We ran PBEsol on r²SCAN geometries on magnesium diffusion by exchange with a vacancy in Ti2CN (#141) (ordered alloy, substitutional on the Ti site, paired with a Ti vacancy) (remark: the same calculation in r2SCAN missed its lab check; diffusion in real samples may be far faster) and found that its equilibrium-vacancy diffusion activation energy with μ_Ti set to bulk Ti is 10.60 eV.
We ran HSE06 on r²SCAN+rVV10 geometries on the antipolar Pbca phase of ZrO2 with 6.25% cation-site La and 3.12% anion-site F substitution (σ = 0, single SQS configuration, Zr30La2O62F2) (remark: not checked against measurements) and found that its calculated E_gap (counting any defect levels) is 5.3 eV.
When aqueous Si-N scission with the HF/H3O⁺ pair as the etchant (SiF3-NHCH3 cluster for SiCN) (with 3 extra water molecules treated explicitly, 1 mol L⁻¹ preassembled etchant, via an associative pathway) is calculated with ωB97M-V/C-PCM//B3LYP-D4 (remark: this method missed its lab check; no saddle was found, so a constrained structure stands in for it), the Gibbs free energy of TS2 (Si–F bond formation with H transfer) relative to the separated reactants at 25 °C is -29.9 kJ mol⁻¹.
We ran rev-vdW-DF2 on an ordered monolayer of the phosphonic acid C11H26NO3P (R-PO(OH)2 → RPO3H* + H*, R = 11-aminoundecyl, H* on a surface anion) on pristine α-Al2O3(0001) (packing density 5.11 molecules/nm², 1 per supercell) (remark: not checked against measurements; protons moved, so the layer isn't quite the equation's product; includes a rearrangement of the surface) and found that its reaction energy per molecule relative to the uncoated surface and gas-phase molecules (negative = favorable) is -4.30 eV and its grafting energy per unit area from the vapour onto the ungrafted surface (negative = favourable) is -22.0 eV/nm².
When the vapor-phase conversion of SnCl2 and BBr3 into SnBrCl and BBr2Cl by exchange of ligands is calculated with ωB97X-D3(BJ), the Sn-Br distance (new bond, first product) is 2.49 angstrom, the MBO of the newly formed Sn–Br bond in product 1 is 1.04, the Hirshfeld stockholder charge on the first product's tin atom is 0.46 e, the r_B–Cl (new bond in product 2) is 1.73 angstrom, the BO_Mayer(B–Cl) of the new bond in product 2 is 1.36 and the Hirshfeld charge on B in the second product is 0.11 e.
When a Zn atom (bonded to 4 O at 1.88 to 2.06 Å) in amorphous ternary oxide containing gallium and zinc in a mole ratio of 1 to 5 (pristine, quenched model 5) is calculated with r²SCAN with semicore states (remark: such values missed their lab check; a learned potential made the glass), the ⁶⁷Zn NMR quadrupolar coupling parameter C_Q is 22.8 MHz.
When the band of the Si-O stretch of O bonded to Hf and Si (mixed with the Hf-O stretch of O bonded to Hf and Si; one mode per cell) at the reacting site after the step O-H* + Hf(OiPr)4 → O-Hf(OiPr)3* + iPrOH on α-cristobalite SiO2(101) surface with 4.9 single silanol groups per nm² (1.6 nm² per periodic cell) is calculated with rev-vdW-DF2 (remark: not checked against measurements; the product may have lower forms), the absolute IR intensity A per cell (E-field perpendicular to the surface) is 260 km/mol.
We ran HISS + one-dimensional multiphonon theory with HSE06 coupling on the O_Si defect in Si (net magnetization 1 μB (q = +1), 0 μB (q = 0)) (remark: it has rearranged away from the named sites; a lower electronic state was found; one vibration describes it poorly; such values missed their lab check badly, and real capture can be far faster) and found that its hole capture cross section by direct multiphonon emission at 300 K for the defect in charge state 0 is 1.4e-15 cm².